DFT results

DFT (r2SCAN) run on cubic Au (Fm-3m), B bound to a monovacancy, nearest neighbors of B: 5 Au finished: minimum B-Au distance = 2.12 Å, separation between B and the nearest non-vacant Au site of the ideal lattice = 1.92 Å, distance from B to the nearest Au vacancy = 2.2 Å